Computed values

We ran one-shot HSE06 on r²SCAN+rVV10 orbitals and geometries on an unsupported 6-cation-layer Hf0.5Zr0.5O2 (001) slab cleaved from the monoclinic P21/c phase (alternating Hf and Zr planes, -3% biaxial strain, clean surfaces) (remark: not checked against measurements; the k-mesh can miss a band edge) and found that its ionisation energy (face with the higher vacuum level) is 8.41 eV, its ionisation energy (face with the lower vacuum level) is 8.30 eV, its electron affinity (face with the higher vacuum level) is 3.18 eV, its electron affinity (face with the lower vacuum level) is 3.07 eV and its theoretical band gap (counting any surface states) is 5.2 eV. We ran LAK on r²SCAN geometries on an In atom (neighbours O at 2.07, 2.14, 2.17 and 2.17 Å; nearest metal In at 3.02 Å; 2.03 Å from the defect) with the most spin in its sphere at an O vacancy (charge +1; the missing O was bonded to 3 In; nearest metals In at 2.0 Å, In at 2.2 Å, In at 2.3 Å, Ga at 3.3 Å and Ga at 3.7 Å) in low-density a-InGaZnO4 model with ρ = 4.75 g·cm⁻³ (remark: a learned potential made the glass; this form is never the stable one in HSE06) and found that its net s spin on the atom (in its PAW sphere) is 0.087 electrons, its net p spin on the atom (in its PAW sphere) is 0.052 electrons and its net d spin on the atom (in its PAW sphere) is 0.010 electrons. When the gas-phase reaction Hf(CH3)2Cp2 + SiF(OH)(OSiH3)2 → Hf(OSiF(OSiH3)2)(CH3)2Cp + CpH (second reactant: a molecular model of a silanol beside a fluoride; surface modeled: silica) is calculated with r²SCAN-D4//ωB97X-D3(BJ) (remark: not checked against measurements; part of the path wasn't followed, so the barrier may be higher), the activation enthalpy at 298 K (from separated reactants, singlet path) is 40.5 kJ/mol. We ran HSE06 + Boltzmann transport with a constant relaxation time on Sc5Pt9Si7 (P-6) (r2SCAN-relaxed structure) (remark: the same calculation in r2SCAN missed its lab check on Hall coefficients for a constant mean free path; so anisotropic that a polycrystal's value can lie far from the mean) and found that its ordinary weak-field Hall coefficient at 295 K (negative if electron-like) (field along a) is 22.1 ×10⁻¹⁰ m³/C, its ordinary weak-field Hall coefficient at 295 K (negative if electron-like) (field along c) is -34.6 ×10⁻¹⁰ m³/C and its ordinary weak-field Hall coefficient at 295 K (negative if electron-like) (averaged over directions) is 3.18 ×10⁻¹⁰ m³/C. When rhenium on a lattice site (ReGe) in Ge (μi = μi(pure element) for every species) is calculated with r²SCAN with HSE06 band edges (remark: an unsure finite-size correction; not checked against measurements), the formation energy with Fermi level in mid gap is 2.67 eV and the most stable charge with Fermi level in mid gap is -1 e. When a free-standing (001) film of 7 cation layers cut from monoclinic (P21/c) ZrO2 (bare) is calculated with one-shot HSE06 on r²SCAN+rVV10 orbitals and geometries (remark: not checked against measurements), the surface energy (mean of both faces) is 1.5 J/m2 and the energy relative to the bulk monoclinic (P21/c) phase is 354.1 meV per cation. We ran r²SCAN on HSE06 geometries on interstitial N in diamond cubic Si (Fd-3m) (charge 0, spin 1/2, about Cs symmetry, nucleus: Si with 1 N at 1.73 Å and 3 Si at 2.29 to 2.65 Å, with the most spin) (remark: the isotropic part lacks core polarization) and found that its isotropic ²⁹Si hyperfine coupling a is -196 MHz and its axial ²⁹Si hyperfine coupling b (A∥ = a + 2b) is -47.8 MHz. We ran DD-r²SCAN on rhenium substituting for gallium (ReGa) in GaN (total magnetization (μB): 0 for q = +4, 1 for q = +3) (remark: an unsure charge correction; such barriers missed their lab check, and real ones can be far lower) and found that its classical capture barrier from the configuration-coordinate curves (hole capture at charge +3) is 0.03 eV and its Marcus capture barrier (hole capture at charge +3) is 0.03 eV. We ran optB88-vdW//rev-vdW-DF2 on the reaction Ru(acac)3* → Ru(CH3C(O)CC(CH3)O)(acac)2* + H* on Ru/Si-terminated CsCl-type RuSi(110) (acac: acetylacetonate) (remark: this method puts whole depositions too far uphill) and found that its reaction energy (each species adsorbed separately) is -1.29 eV. When Br on As's site in zinc-blende GaAs (F-43m) (charge +2) is calculated with r²SCAN, the on-site force constant of Br (in any direction) is 2.7 eV/Å². We ran ωB97X-D3(BJ) on gaseous ZrCp(NH2)3⁺ (doublet, cation of: triamido(cyclopentadienyl)zirconium) and found that its shortest Zr-C distance (center to ligand) is 2.481 Å, its longest Zr-C distance (center to ligand) is 2.516 Å, its shortest Zr-N distance (center to ligand) is 2.014 Å, its longest Zr-N distance (center to ligand) is 2.224 Å, its smallest Cp-Zr-N angle is 100 degrees and its largest Cp-Zr-N angle is 116 degrees. We ran r²SCAN+rVV10 on bis(tert-butylimido)bis(dimethylamido)molybdenum adsorbed on a full inhibitor layer of acetylacetone (enol) (bound by Hacac + NH2* → C5H7O2* + NH3; 3.4 per nm²) on a-Si3N4 with 4.3 NH2/nm² and 4.3 NH/nm² (simulation cell cross-section 1.16 nm²) (remark: crowded by its periodic images; one patch of a glass that a learned potential made; the slab has a lower form) and found that its shortest distance from the molecule's H to an inhibitor's O is 2.44 Å, its height of the precursor's Mo above the undisturbed layer's top heavy atom is 2.9 Å and its net Bader charge of the adsorbed molecule is 0.01 e. We ran a mean-field microkinetic model on r²SCAN+rVV10//rev-vdW-DF2 (worse than guessing on published processes) on MoSi2 thermal ALD with alternating MoF5 and Si2H6 pulses, MoF5 first, on Si-terminated tetragonal MoSi2(112) (doses: 10 Pa for 2 s then 100 Pa for 10 s, with 5 s purges) (remark: this model missed its lab check; growth from the precursor alone may be false; saturation is unsure, as dense layers rebuild the surface; unlimited, CVD-like growth from an endless supply of gas, off the film's composition; the outcome rests on a by-product's vapour pressure, which is very unsure) and found that its net Mo growth per cycle (200 °C) is 11 atoms/nm² and its net Si growth per cycle (200 °C) is 0.0073 atoms/nm². When the etch step (*NH)(*O)2SiF + HCl(g) → (*O)2SiClF···*NH2 (HCl adding across the Si-N back bond; NH in place of one of the site's O neighbours) on hydroxylated α-cristobalite SiO2(101) with 4.9 single silanols per nm² (1.63 nm^2 surface supercell) is calculated with transition-state theory on r²SCAN+rVV10 (remark: this method missed its lab check on barriers), the log10 of the rate of crossing the barrier in s⁻¹ (from the gas at 1 Torr, per free site, 25 °C) is -6.0, the log10 of the rate of crossing the barrier in s⁻¹ (from the gas at 1 Torr, per free site, 250 °C) is -2.5, the log10 of the rate of crossing the barrier in s⁻¹ (from the gas at 1 Torr, per free site, 600 °C) is -0.6, the log10 of the rate constant of crossing the barrier in s⁻¹ (from the adsorbed state, 25 °C) is -1.8, the log10 of the rate constant of crossing the barrier in s⁻¹ (from the adsorbed state, 250 °C) is 4.0 and the log10 of the rate constant of crossing the barrier in s⁻¹ (from the adsorbed state, 600 °C) is 7.0. When gaseous Ru(Me-amd)(CO)⁺ (triplet, cation of: carbonyl(N,N'-dimethylacetamidinato)ruthenium) is calculated with ωB97X-D3(BJ), the zero-point energy is 3.829 eV. When the Ir(CH2CHCH2)2* + H* → Ir(CH2CHCH2)* + CH3CHCH2* step on the (110) surface of IrAl with mixed Al/Ir termination is calculated with r²SCAN+rVV10//rev-vdW-DF2 (remark: the same calculation in rev-vdW-DF2 missed its lab check; a bond is so stretched that an adsorbate may be little more than its pieces; the path may not begin at the reactant's pose), the activation barrier from the separately adsorbed reactants is 0.98 eV.